* Ba3Si2O7 in C2/m: DFT-HSE06 net magnetization 0.00 μB/atom
* rhombohedral LaGaO3: r2SCANh net magnetization 0.00 μB/atom
* Ti2Te2Se in R-3m: r2SCAN+rVV10 net magnetization 0.00 μB/atom
* Gd-Pt-Cd compound GdPt2Cd5 in Immm: DFT-r2SCAN (remark: the magnetic order is undecided) net magnetization 0.00 μB/atom
* CrVN2 in Pmm2: r2SCAN+rVV10 (remark: the magnetic order is undecided) net magnetization 0.00 μB/atom
* calcite-type GaBO3: r2SCAN0 net magnetization 0.00 μB/atom
* NdCo4B4 (neodymium cobalt boride) in P42/n: DFT-PBE (remark: 4f moments left out) net magnetization 0.00 μB/atom
* Li5Mn4O10 (lithium manganese oxide) in P1: DFT-r2SCAN net magnetization 0.00 μB/atom